* Ti5Si3 [P63/mcm], vacancy-mediated migration of Os, Ti sublattice, paired with V_Ti, rich limits at the elemental references or the onset of spontaneous vacancy formation, other compounds not considered: RPBE on r²SCAN geometries (remark: the same calculation in r2SCAN missed its lab check; diffusion in real samples may be far faster) activation energy of diffusion with equilibrium vacancies, Ti-rich 5.52 eV, activation energy of diffusion with equilibrium vacancies, Si-rich 4.32 eV